Relaxed structures from a DFT study of (CH3)3CNH2 adsorbed on Mo(110) precovered with 5.3 Br per nm²

They can include metastable forms and reference structures, such as a clean host or a free molecule. Learned potentials proposed many of the starting structures, and made any amorphous part.

A slab (Br6C4H11Mo64N), relaxed in rev-vdW-DF2 with the first 32 atoms held:
86
Lattice="10.9074 0 0 -3.6358 10.2836 0 0 0 25" pbc="T T F"
Mo 0 0 6
Mo 2.727 0 6
Mo 5.454 0 6
Mo 8.181 0 6
Mo -0.909 2.571 6
Mo 1.818 2.571 6
Mo 4.545 2.571 6
Mo 7.272 2.571 6
Mo -1.818 5.142 6
Mo 0.909 5.142 6
Mo 3.636 5.142 6
Mo 6.363 5.142 6
Mo -2.727 7.713 6
Mo 0 7.713 6
Mo 2.727 7.713 6
Mo 5.454 7.713 6
Mo 0.909 1.285 8.226
Mo 3.636 1.285 8.226
Mo 6.363 1.285 8.226
Mo 9.089 1.285 8.226
Mo 0 3.856 8.226
Mo 2.727 3.856 8.226
Mo 5.454 3.856 8.226
Mo 8.181 3.856 8.226
Mo -0.909 6.427 8.226
Mo 1.818 6.427 8.226
Mo 4.545 6.427 8.226
Mo 7.272 6.427 8.226
Mo -1.818 8.998 8.226
Mo 0.909 8.998 8.226
Mo 3.636 8.998 8.226
Mo 6.363 8.998 8.226
Mo 7.272 2.576 10.419
Mo 0.928 5.148 10.446
Mo -2.719 7.722 10.441
Mo 2.722 7.705 10.444
Mo 7.257 10.273 10.427
Mo 2.731 0.016 10.458
Mo 5.45 0.006 10.465
Mo 8.177 0.004 10.472
Mo -0.911 2.59 10.456
Mo 1.816 2.572 10.474
Mo 4.533 2.559 10.473
Mo 6.366 5.136 10.471
Mo 9.088 5.143 10.482
Mo 3.629 5.162 10.474
Mo 0.018 7.693 10.466
Mo 5.454 7.7 10.482
Mo 0.983 9.02 12.541
Mo 0.915 1.251 12.57
Mo 6.302 1.343 12.608
Mo 9.044 1.272 12.594
Mo 5.531 3.837 12.609
Mo 8.192 3.815 12.644
Mo 2.631 3.885 12.593
Mo -0.861 6.386 12.553
Mo 4.456 6.479 12.636
Mo -1.88 9.007 12.597
Mo 3.696 8.996 12.636
Mo 6.403 8.981 12.611
Mo 3.629 1.278 12.717
Mo -0.052 3.854 12.677
Mo 7.273 6.452 12.683
Mo 1.866 6.389 12.811
Br 2.126 2.251 14.724
Br 5.744 5.462 14.722
Br -2.009 7.419 14.75
Br 5.069 0.248 14.768
Br 5.258 9.925 14.769
Br 9.476 3.679 14.977
H 0.553 5.885 15.147
N 1.311 6.581 15.098
H 0.819 7.486 15.058
H 3.835 7.4 15.621
H 3.22 4.828 15.835
C 2.018 6.534 16.438
H 2.747 8.585 16.383
C 3.142 7.561 16.458
H 1.719 4.397 16.697
C 2.547 5.122 16.651
H 3.706 7.484 17.399
H 0.571 7.886 17.367
H 0.141 6.157 17.499
C 0.978 6.873 17.516
H 3.102 5.066 17.599
H 1.44 6.837 18.514

A slab (Br6C4H11Mo64N), relaxed in rev-vdW-DF2 with the first 32 atoms held:
86
Lattice="10.9074 0 0 -3.6358 10.2836 0 0 0 25" pbc="T T F"
Mo 0 0 6
Mo 2.727 0 6
Mo 5.454 0 6
Mo 8.181 0 6
Mo -0.909 2.571 6
Mo 1.818 2.571 6
Mo 4.545 2.571 6
Mo 7.272 2.571 6
Mo -1.818 5.142 6
Mo 0.909 5.142 6
Mo 3.636 5.142 6
Mo 6.363 5.142 6
Mo -2.727 7.713 6
Mo 0 7.713 6
Mo 2.727 7.713 6
Mo 5.454 7.713 6
Mo 0.909 1.285 8.226
Mo 3.636 1.285 8.226
Mo 6.363 1.285 8.226
Mo 9.089 1.285 8.226
Mo 0 3.856 8.226
Mo 2.727 3.856 8.226
Mo 5.454 3.856 8.226
Mo 8.181 3.856 8.226
Mo -0.909 6.427 8.226
Mo 1.818 6.427 8.226
Mo 4.545 6.427 8.226
Mo 7.272 6.427 8.226
Mo -1.818 8.998 8.226
Mo 0.909 8.998 8.226
Mo 3.636 8.998 8.226
Mo 6.363 8.998 8.226
Mo 2.729 0.009 10.448
Mo 4.556 2.564 10.424
Mo 9.968 2.584 10.445
Mo 0.9 5.137 10.449
Mo -2.718 7.703 10.45
Mo 5.468 0.003 10.474
Mo 1.819 2.572 10.472
Mo 7.266 2.568 10.473
Mo 3.634 5.149 10.48
Mo 6.374 5.126 10.485
Mo 9.086 5.126 10.467
Mo -0.003 7.715 10.483
Mo 2.713 7.719 10.459
Mo 5.444 7.722 10.453
Mo -3.621 10.282 10.474
Mo 4.55 10.282 10.463
Mo 0.832 1.33 12.555
Mo 3.655 1.257 12.646
Mo 6.293 1.344 12.592
Mo 9.035 1.27 12.642
Mo 2.793 3.81 12.556
Mo -0.013 3.903 12.634
Mo -0.885 6.419 12.583
Mo 4.518 6.459 12.595
Mo 7.289 6.464 12.592
Mo 0.894 9.031 12.574
Mo 6.413 8.956 12.567
Mo 5.484 3.865 12.656
Mo 1.805 6.408 12.719
Mo -1.821 9.027 12.727
Mo 3.658 8.993 12.713
Mo 8.264 3.769 12.776
Br 2.123 0.619 14.75
Br 1.497 4.514 14.765
Br -2.057 7.274 14.797
Br 1.99 8.217 14.784
Br 5.33 9.768 14.766
Br 5.152 5.38 14.905
N 8.248 4.073 15.077
H 7.468 4.745 15.145
H 7.158 1.586 15.184
H 9.094 4.647 15.198
H 9.853 2.03 15.551
H 6.041 2.693 16.02
C 7.011 2.179 16.102
C 8.151 3.177 16.292
C 9.509 2.506 16.48
H -0.64 3.249 16.776
H 6.965 1.484 16.954
H 9.457 1.74 17.268
H 6.877 4.573 17.4
C 7.849 4.068 17.508
H 8.629 4.836 17.635
H 7.818 3.46 18.424

A slab (Br6C4H11Mo64N), relaxed in rev-vdW-DF2 with the first 32 atoms held:
86
Lattice="10.9074 0 0 -3.6358 10.2836 0 0 0 25" pbc="T T F"
Mo 0 0 6
Mo 2.727 0 6
Mo 5.454 0 6
Mo 8.181 0 6
Mo -0.909 2.571 6
Mo 1.818 2.571 6
Mo 4.545 2.571 6
Mo 7.272 2.571 6
Mo -1.818 5.142 6
Mo 0.909 5.142 6
Mo 3.636 5.142 6
Mo 6.363 5.142 6
Mo -2.727 7.713 6
Mo 0 7.713 6
Mo 2.727 7.713 6
Mo 5.454 7.713 6
Mo 0.909 1.285 8.226
Mo 3.636 1.285 8.226
Mo 6.363 1.285 8.226
Mo 9.089 1.285 8.226
Mo 0 3.856 8.226
Mo 2.727 3.856 8.226
Mo 5.454 3.856 8.226
Mo 8.181 3.856 8.226
Mo -0.909 6.427 8.226
Mo 1.818 6.427 8.226
Mo 4.545 6.427 8.226
Mo 7.272 6.427 8.226
Mo -1.818 8.998 8.226
Mo 0.909 8.998 8.226
Mo 3.636 8.998 8.226
Mo 6.363 8.998 8.226
Mo 0.002 0.005 10.448
Mo 8.172 0.026 10.442
Mo 1.81 2.58 10.407
Mo 6.382 5.147 10.445
Mo 2.731 7.723 10.443
Mo 1.812 10.276 10.447
Mo 4.548 2.569 10.482
Mo 7.265 2.582 10.478
Mo 9.996 2.571 10.456
Mo 0.915 5.134 10.475
Mo 3.633 5.139 10.482
Mo 9.08 5.156 10.491
Mo -2.723 7.708 10.475
Mo -0.001 7.682 10.46
Mo 5.467 7.699 10.465
Mo -0.912 10.28 10.47
Mo 0.868 1.325 12.619
Mo 3.561 1.321 12.565
Mo 9.104 1.258 12.58
Mo 0.104 3.803 12.601
Mo 8.064 3.885 12.637
Mo 4.589 6.399 12.557
Mo -1.765 8.954 12.63
Mo 0.894 9.014 12.609
Mo 3.66 8.978 12.59
Mo 6.372 9.06 12.566
Mo 6.351 1.226 12.698
Mo 2.755 3.848 12.666
Mo 5.435 3.861 12.663
Mo -0.988 6.481 12.655
Mo 1.828 6.482 12.676
Mo 7.333 6.362 12.82
Br 4.693 0.307 14.738
Br 7.972 2.107 14.741
Br 0.293 5.428 14.718
Br -3.074 10.017 14.721
Br 3.415 7.457 14.754
Br 4.121 3.886 14.985
H 5.95 6.056 15.125
N 6.804 6.633 15.117
H 6.452 7.602 15.116
H 8.623 4.71 15.785
H -1.599 7.316 15.764
H 7.006 4.279 16.405
C 7.457 6.403 16.47
C 7.872 4.942 16.552
C -2.244 7.321 16.653
H -2.552 8.357 16.851
H 5.533 6.035 17.447
H 8.306 4.729 17.54
C 6.401 6.707 17.543
H -1.651 6.978 17.514
H 6.046 7.747 17.463
H 6.83 6.57 18.547

A slab (Br6C4H11Mo64N), relaxed in rev-vdW-DF2 with the first 32 atoms held:
86
Lattice="10.9074 0 0 -3.6358 10.2836 0 0 0 25" pbc="T T F"
Mo 0 0 6
Mo 2.727 0 6
Mo 5.454 0 6
Mo 8.181 0 6
Mo -0.909 2.571 6
Mo 1.818 2.571 6
Mo 4.545 2.571 6
Mo 7.272 2.571 6
Mo -1.818 5.142 6
Mo 0.909 5.142 6
Mo 3.636 5.142 6
Mo 6.363 5.142 6
Mo -2.727 7.713 6
Mo 0 7.713 6
Mo 2.727 7.713 6
Mo 5.454 7.713 6
Mo 0.909 1.285 8.226
Mo 3.636 1.285 8.226
Mo 6.363 1.285 8.226
Mo 9.089 1.285 8.226
Mo 0 3.856 8.226
Mo 2.727 3.856 8.226
Mo 5.454 3.856 8.226
Mo 8.181 3.856 8.226
Mo -0.909 6.427 8.226
Mo 1.818 6.427 8.226
Mo 4.545 6.427 8.226
Mo 7.272 6.427 8.226
Mo -1.818 8.998 8.226
Mo 0.909 8.998 8.226
Mo 3.636 8.998 8.226
Mo 6.363 8.998 8.226
Mo 10.901 0.003 10.442
Mo 9.086 5.13 10.419
Mo 6.379 5.154 10.438
Mo 2.726 7.733 10.439
Mo 5.456 0.006 10.472
Mo -0.899 2.549 10.485
Mo 1.82 2.569 10.485
Mo 4.534 2.581 10.459
Mo 7.281 2.58 10.455
Mo 0.915 5.138 10.463
Mo 3.624 5.133 10.457
Mo -0.008 7.712 10.461
Mo 5.451 7.718 10.46
Mo 8.178 7.714 10.475
Mo -0.926 10.278 10.483
Mo 4.552 10.283 10.464
Mo 0.016 3.933 12.544
Mo 6.349 1.242 12.575
Mo 9.159 1.228 12.629
Mo 3.603 1.34 12.601
Mo 5.464 3.817 12.571
Mo 8.104 3.876 12.645
Mo 7.344 6.343 12.611
Mo 1.888 6.415 12.586
Mo -0.932 6.455 12.603
Mo 4.527 6.48 12.598
Mo 3.64 8.97 12.618
Mo 6.307 9.01 12.647
Mo -1.9 9.079 12.621
Mo 2.731 3.881 12.723
Mo 0.897 8.988 12.7
Mo 0.94 1.253 12.812
Br 6.015 7.177 14.727
Br -0.736 8.02 14.734
Br 4.255 2.928 14.766
Br 1.287 4.992 14.781
Br 2.483 9.835 14.788
Br 8.422 2.533 14.887
N 0.853 1.714 15.108
H -0.051 2.213 15.103
H 1.556 2.459 15.178
H -3.196 9.321 15.556
H 2.854 0.171 15.86
H 6.277 10.251 16.045
C 7.313 9.998 16.322
C 0.904 0.963 16.425
C 2.362 0.623 16.73
H 2.925 1.526 17.012
H -0.702 2.135 17.345
H 7.295 9.468 17.286
C 0.358 1.894 17.518
H 0.928 2.836 17.555
H -1.219 10.197 17.569
H 0.441 1.408 18.502

A slab (Br6Mo64), relaxed in rev-vdW-DF2 with the first 32 atoms held:
70
Lattice="10.9074 0 0 -3.6358 10.2836 0 0 0 25" pbc="T T F"
Mo 0 0 6
Mo 2.727 0 6
Mo 5.454 0 6
Mo 8.181 0 6
Mo -0.909 2.571 6
Mo 1.818 2.571 6
Mo 4.545 2.571 6
Mo 7.272 2.571 6
Mo -1.818 5.142 6
Mo 0.909 5.142 6
Mo 3.636 5.142 6
Mo 6.363 5.142 6
Mo -2.727 7.713 6
Mo 0 7.713 6
Mo 2.727 7.713 6
Mo 5.454 7.713 6
Mo 0.909 1.285 8.226
Mo 3.636 1.285 8.226
Mo 6.363 1.285 8.226
Mo 9.089 1.285 8.226
Mo 0 3.856 8.226
Mo 2.727 3.856 8.226
Mo 5.454 3.856 8.226
Mo 8.181 3.856 8.226
Mo -0.909 6.427 8.226
Mo 1.818 6.427 8.226
Mo 4.545 6.427 8.226
Mo 7.272 6.427 8.226
Mo -1.818 8.998 8.226
Mo 0.909 8.998 8.226
Mo 3.636 8.998 8.226
Mo 6.363 8.998 8.226
Mo 7.289 2.574 10.444
Mo 3.648 5.15 10.449
Mo 0.925 5.151 10.43
Mo -0.012 7.704 10.449
Mo 2.711 7.704 10.431
Mo 7.254 10.281 10.445
Mo 2.73 0.015 10.468
Mo 5.448 0.002 10.472
Mo -0.904 2.578 10.473
Mo 1.825 2.569 10.473
Mo 4.541 2.555 10.468
Mo -1.819 5.15 10.483
Mo 6.36 5.139 10.461
Mo -2.724 7.714 10.46
Mo 5.455 7.704 10.481
Mo 4.54 10.276 10.471
Mo 0.961 1.228 12.602
Mo 6.312 1.342 12.601
Mo 5.514 3.849 12.62
Mo 2.672 3.866 12.571
Mo 8.141 3.853 12.603
Mo -0.815 6.374 12.609
Mo 1.817 6.425 12.605
Mo 4.449 6.479 12.61
Mo -1.877 9.006 12.62
Mo 0.965 8.988 12.57
Mo 6.403 8.998 12.602
Mo 3.636 1.286 12.736
Mo 9.086 1.284 12.706
Mo -0.045 3.878 12.657
Mo 7.271 6.43 12.71
Mo 3.68 8.974 12.655
Br 5.098 0.223 14.749
Br 5.625 5.505 14.737
Br -1.987 7.349 14.739
Br 2.175 2.348 14.75
Br 9.376 3.122 14.786
Br 5.169 9.729 14.786
